Co31Pt9Cu6Ge2 (space group P3m1, trigonal) | r2SCAN (remark: the magnetic order is undecided) | maximum local moment m_max: 2.05 μB | magnetization: 1.22 T | absolute DOS spin polarization at EF: 41 % | min(E_non-FM) − EFM: 1 meV per magnetic atom
HgZnSn2P4 (space group I-4, tetragonal) | r2SCAN+rVV10 | density ρ: 5.50 g/cc | E_coh per atom: 3.07 eV per atom
Cu(IO3)2 (space group P21) | r2SCAN+U | calculated direct band gap: 2.26 eV
KBa2Au4 (space group I-42d, tetragonal), (100) face | r2SCAN | E_vac − EF: 2.45 eV
HgAl4 (space group Cmcm, orthorhombic), (010) face | r2SCAN | E_vac − EF: 4.52 eV
AgAlTeSe (space group I212121, orthorhombic) | r2SCAN+rVV10 | density ρ: 5.22 g/cc | energy relative to the most stable decomposition products: 27 meV/atom | E_coh per atom: 3.57 eV per atom
Be2SiC2 (space group P42/nmc) | r2SCAN | average volume per atom: 8.2 Å3/atom
BaTbCuSeS2 (space group Pnma), (101) surface | r2SCAN | γ_surf: 0.54 J/m2
D03 Ta3W | r2SCAN | incompressibility: 230 GPa
Sc2Al2C3 (space group R-3m, rhombohedral), (01-15) face | r2SCAN | γ_surf: 1.66 J/m2
BaSc2Te4 (space group Pnma, orthorhombic) | r2SCAN+rVV10 | average volume per atom: 31.9 Å3/atom
Na8SnO6 (space group R-3, rhombohedral) | r2SCAN | incompressibility: 73 GPa
Eu3Ni7B2 (space group R-3m, rhombohedral), (0001) face | r2SCAN | r2SCAN molecular adsorption energy of CH4: -0.14 eV
Na3VO4 (space group Imma, orthorhombic) | r2SCAN | density ρ: 2.51 g/cc | energy relative to the most stable decomposition products: 39 meV/atom | E_coh per atom: 4.71 eV per atom; vs expt.: Na3VO4 (cubic): density = 2.722 g/cm³
Ca4HfN4 (space group I-42m, tetragonal) | r2SCANh | average volume per atom: 21.3 Å3/atom
Mg5Zn2O7 (space group C2/m), interstitial F | the study of a defect (r2SCAN, against HSE06's band edges) | defect formation energy at mid-gap under the most favorable growth conditions: 4.59 eV | F_i formation energy (EF at midgap, elemental F reference): 1.26 eV
ScGeO (space group P4/nmm) | r2SCAN | average volume per atom: 15.6 Å3/atom
monoclinic LaTaO4 (space group P21/c), (012) surface | r2SCAN | γ_surf: 0.93 J/m2
Sn2O3 (space group Pca21, orthorhombic) | r2SCAN+rVV10 | shear modulus: 37 GPa | tensile modulus: 89 GPa
NiPt (space group R-3m) | r2SCAN | shear modulus: 104 GPa | tensile modulus: 269 GPa
Ti3Au2C2 (space group R-3m) | r2SCAN | shear modulus: 82 GPa | tensile modulus: 214 GPa
Na6BiS2 (space group P-3m1), (11-21) surface | r2SCAN+rVV10 | γ_surf: 0.35 J/m2
Hg4Ir4O13 (space group F-43m, cubic) | r2SCAN | average volume per atom: 12.5 Å3/atom
Fe4(SeO3)3(SeO4)3 (space group P-1, triclinic) | r2SCAN+U | formation energy from the elements: -1.06 eV per atom